DFT results

formula, system, theory, remark, reaction energy of the ligand's uptake [eV]
fluorinated m-HfO2(-111) with 18.3 F/nm², "reaction Hf* + F* + NH3(g) → Hf(NH2)* + HF(g) at a top Hf atom (originally bonded to 6 F; already out on the surface, 6.3 Å from its lattice site), restructured surface, 1.31 nm² supercell", RPBE//r2SCAN+rVV10, "not checked against measurements; the surface has many rebuilt forms, and lower ones may exist; the surface is metastable, as it has a lower form", 1.01
6-coordinate surface site on α-AlF3(01-12), "reaction AlH* + F* + SiH4(g) → AlH2* + SiH3F(g) at a top Al atom (originally bonded to 6 F), lateral cell area of 1.92 nm²", ωB97M-V//r2SCAN+rVV10, not checked against measurements, 1.15